DFT results

crystal & space group & system & theory & remark & result \\
\hline
AuBe & Pm-3m & - & PBEsol & - & N(E) within ~0.2 eV of E$_{F}$ 0.233 states/eV per atom; Fermi velocity averaged over the Fermi surface 13.29 10⁵ m/s; Hill-averaged shear modulus G$_{H}$ 53.68 GPa; Hill Young's modulus E$_{H}$ 145.5 GPa; ΔE (vs. P213 phase) 24.39 meV atom⁻¹ \\
trigonal Pt$_{2}$Pd$_{3}$Ge$_{2}$V$_{3}$ & P3m1, no. 156 & - & MS2 & - & N(E) within ~0.2 eV of E$_{F}$ 0.731 states/eV per atom; degree of spin polarisation around E$_{F}$ 10.18 %; maximum atom-resolved spin moment 2.194 μB \\
rhombohedral Li$_{2}$Br$_{3}$ & R$\bar{3}$c, no. 167 & constrained to the Li$_{2}$I$_{3}$ lattice & WC & - & N(E) within ~0.2 eV of E$_{F}$ 1.515 states/eV per atom \\
Ti2Ga2SnGe & P4mm & -3.6% biaxial strain in the (001) plane & PBE & - & N(E) within ~0.2 eV of E$_{F}$ 0.514 states/eV per atom \\
Zr2MoCN2 & P3m1 & - & PBE & - & N(E) within ~0.2 eV of E$_{F}$ 0.404 states/eV per atom \\
orthorhombic Sb$_{2}$Te$_{3}$ & Immm, no. 71 & pressurized to 2 GPa & PBE+D3(BJ) & doubtful & N(E) within ~0.2 eV of E$_{F}$ 0.635 states/eV per atom; H − H(R$\bar{3}$m) 110.2 meV atom⁻¹ \\
CdGe4Se2Te3 & I4mm & - & LDA & doubtful & N(E) within ~0.2 eV of E$_{F}$ 0.161 states/eV per atom \\
hexagonal HfTe$_{2}$ & P6$_{3}$/mmc, no. 194 & - & rev-vdW-DF2 & - & N(E) within ~0.2 eV of E$_{F}$ 0.295 states/eV per atom; Hill-averaged shear modulus G$_{H}$ 15.08 GPa; Hill Young's modulus E$_{H}$ 38.91 GPa; total energy relative to the octahedrally coordinated 1T polytype 139.2 meV atom⁻¹; Poisson's ratio (Voigt–Reuss–Hill average) 0.290 \\
HgBr & Fm-3m & - & r2SCAN+D3(BJ) & - & N(E) within ~0.2 eV of E$_{F}$ 0.557 states/eV per atom; Fermi velocity averaged over the Fermi surface 6.531 10⁵ m/s; ΔE (vs. I4/mmm phase) 299.6 meV atom⁻¹ \\
CaIn2 & Fd-3m & - & r2SCAN & - & N(E) within ~0.2 eV of E$_{F}$ 0.473 states/eV per atom \\
rhombohedral CoRuSi$_{4}$ & R$\bar{3}$m, no. 166 & pressurized to 10 GPa & revTPSS & - & N(E) within ~0.2 eV of E$_{F}$ 0.294 states/eV per atom \\
trigonal MoSi$_{4}$C$_{5}$ & P3m1, no. 156 & under uniaxial strain of +2.4% in the [11$\bar{2}$0] direction & PBEsol & - & N(E) within ~0.2 eV of E$_{F}$ 0.164 states/eV per atom; E(ε) − E(0) 6.708 meV atom⁻¹; σ (uniaxial, tension positive) 8.701 GPa \\
thorium cobalt hydride (ThCo$_2$H$_2$) & P6/mmm, no. 191 & - & r2SCAN & - & N(E) within ~0.2 eV of E$_{F}$ 0.636 states/eV per atom \\
Heusler Co$_{2}$FeGe & Fm$\bar{3}$m, no. 225 & - & WC & doubtful & N(E) within ~0.2 eV of E$_{F}$ 0.920 states/eV per atom; degree of spin polarisation around E$_{F}$ -57.30 % \\
LiCu2 & P-3m1 & - & PBE+D3 & - & N(E) within ~0.2 eV of E$_{F}$ 0.293 states/eV per atom; Fermi velocity averaged over the Fermi surface 10.06 10⁵ m/s \\
MnFe3B4 & Pm & +1% biaxial strain in the (001) plane & PBEsol & - & N(E) within ~0.2 eV of E$_{F}$ 0.614 states/eV per atom; degree of spin polarisation around E$_{F}$ -68.55 %; maximum atom-resolved spin moment 1.587 μB; E(ε) − E(0) 2.238 meV atom⁻¹; avg. in-plane stress (+ = tension) 4.671 GPa \\
trigonal CoRu$_{2}$ & P$\bar{3}$m1, no. 164 & - & r2SCAN & - & N(E) within ~0.2 eV of E$_{F}$ 0.937 states/eV per atom; degree of spin polarisation around E$_{F}$ -11.33 %; maximum atom-resolved spin moment 1.795 μB \\
orthorhombic PC$_{2}$N & P222$_{1}$, no. 17 & - & PBEsol & - & N(E) within ~0.2 eV of E$_{F}$ 0.064 states/eV per atom \\
trigonal ordered HfS$_{0.5}$SeTe$_{0.5}$ & P3m1, no. 156 & pressurized to 1 GPa & optB86b-vdW & - & N(E) within ~0.2 eV of E$_{F}$ 0.205 states/eV per atom \\
Re$_2$SSe$_3$ & - & sheet & LDA & - & N(E) within ~0.2 eV of E$_{F}$ 0.270 states/eV per atom \\
ReSSe & - & sheet & PBEsol & - & N(E) within ~0.2 eV of E$_{F}$ 0.538 states/eV per atom; mean in-plane stiffness (2D Young's modulus) 128.4 N/m \\
cubic Ni$_{2}$RuFe & Fm$\bar{3}$m, no. 225 & - & LDA & not the ground state; doubtful & N(E) within ~0.2 eV of E$_{F}$ 1.512 states/eV per atom; Fermi velocity averaged over the Fermi surface 2.172 10⁵ m/s; degree of spin polarisation around E$_{F}$ -10.05 %; maximum atom-resolved spin moment 1.913 μB \\
orthorhombic Ti$_{2}$MoHf$_{2}$N$_{5}$ & Imm2, no. 44 & constrained to the Hf$_{2}$ZrTi$_{2}$N$_{5}$ lattice & PBEsol & - & N(E) within ~0.2 eV of E$_{F}$ 0.554 states/eV per atom \\
trigonal NiFeSbBr & P3m1, no. 156 & constrained to the FeNiAsBr lattice & LDA & - & N(E) within ~0.2 eV of E$_{F}$ 1.085 states/eV per atom; Fermi velocity averaged over the Fermi surface 1.830 10⁵ m/s; degree of spin polarisation around E$_{F}$ -51.03 %; maximum atom-resolved spin moment 2.043 μB \\
orthorhombic Co$_{3}$Mo$_{3}$Ta$_{2}$ & Amm2, no. 38 & - & MS2 & - & N(E) within ~0.2 eV of E$_{F}$ 1.170 states/eV per atom \\
ZrWS$_{4}$ & - & sheet, uniaxial strain of +1% in the sheet plane, transverse to the shortest primitive vector, no Poisson relaxation & PBE & - & N(E) within ~0.2 eV of E$_{F}$ 0.576 states/eV per atom; E(ε) − E(0) 0.795 meV atom⁻¹; uniaxial stress as force per unit width (positive for tension) 0.952 N/m \\
Mg₂GeHgO₄ & R3m & - & PBE+D3(BJ) & - & N(E) within ~0.2 eV of E$_{F}$ 0.251 states/eV per atom \\
HfZrNbS6 & P3m1 & +1.2% shear strain between [1-100] and [11-20] & LDA & - & N(E) within ~0.2 eV of E$_{F}$ 0.294 states/eV per atom \\
orthorhombic Sn$_{2}$NiAg$_{5}$ & Pmm2, no. 25 & pressurized to 9 GPa & vdW-DF2 & - & N(E) within ~0.2 eV of E$_{F}$ 0.369 states/eV per atom \\
monoclinic ReWSe$_{4}$ & Cm, no. 8 & (100)-plane biaxial strain: +1.6% & PBE+D3(BJ) & - & N(E) within ~0.2 eV of E$_{F}$ 0.423 states/eV per atom; E(ε) − E(0) 5.306 meV atom⁻¹; avg. in-plane stress (+ = tension) 2.544 GPa \\
cubic SnAuAg$_{2}$ & F$\bar{4}$3m, no. 216 & constrained to the Li$_{2}$AuSn lattice & r2SCAN & - & N(E) within ~0.2 eV of E$_{F}$ 0.220 states/eV per atom; Fermi velocity averaged over the Fermi surface 11.56 10⁵ m/s \\
cubic CuLi$_{2}$As & Fm$\bar{3}$m, no. 225 & constrained to the Li$_{2}$CuSb lattice & PBE & - & N(E) within ~0.2 eV of E$_{F}$ 0.346 states/eV per atom; Fermi velocity averaged over the Fermi surface 5.106 10⁵ m/s \\